Calculated properties

| compound | case | method | r(C-Ge), bond formed, in the product geometry [Å] |
|---|---|---|---|
| otherwise adsorbate-free Ge(001)-(2×1) | reaction GaCH3* → Ga* + CH3* (decomposition of an adsorbed fragment; the group's CH3 moves to a surface Ge atom that is three or more bonds from its site) bridging neighbouring atoms of two dimers in one row (Ge and Ge), surface cell area 2.56 nm² | r²SCAN+rVV10 | 1.98 |